First-principles data

Hf6N [P-31c, #163] by r²SCAN -> optical dielectric constant (real part, 633 nm) 5.7, absorptive part ε_2 of the complex permittivity for 633 nm light 19
SmIr2Ge2 [P4/nmm] by r²SCAN -> optical dielectric constant (real part, 633 nm) 0.05, absorptive part ε_2 of the complex permittivity for 633 nm light 16
AcHI [R-3m] by r2SCAN+rVV10 -> optical dielectric constant (real part, 633 nm) 7.7, absorptive part ε_2 of the complex permittivity for 633 nm light 12
LaMgPd4Zn2 [R-3m, #166] by r²SCAN -> optical dielectric constant (real part, 633 nm) -11, absorptive part ε_2 of the complex permittivity for 633 nm light 12
La2RuCu [P2_1/m, #11] by r²SCAN -> optical dielectric constant (real part, 633 nm) 0.50, absorptive part ε_2 of the complex permittivity for 633 nm light 28
Pd6Au5S [Immm, #71] by r²SCAN -> optical dielectric constant (real part, 633 nm) -6.4, absorptive part ε_2 of the complex permittivity for 633 nm light 21
Zr6GaSn [Pm-3] by r²SCAN -> optical dielectric constant (real part, 633 nm) -5.6, absorptive part ε_2 of the complex permittivity for 633 nm light 21
Ru3CuGa4 [Pmmm, #47] by r²SCAN -> optical dielectric constant (real part, 633 nm) 5.3, absorptive part ε_2 of the complex permittivity for 633 nm light 18